{"compound": "zinc-blende AlP", "system": "In_Al", "method": "DFT-HSE06", "nearest-neighbour In–P distance, charge state 0 [angstrom]": 2.51, "In displacement from the ideal lattice site, charge state 0 [angstrom]": 0.04}